Simulation summary

a mean-field microkinetic model on rev-vdW-DF2 (worse than guessing on published processes) run on thermal ALD of Cu on the Cu(111) surface from alternating pulses of [CuI]3 and H2O, doses: 10 Pa for 2 s then 100 Pa for 10 s, with 5 s purges (remark: this model missed its lab check; growth may be false or begin too cold, as the functionals may put it too far downhill; no growth of Cu; growth may be false, as a reactant would probably just condense) finished: net Cu GPC at 100 °C = 0.00 atoms/nm²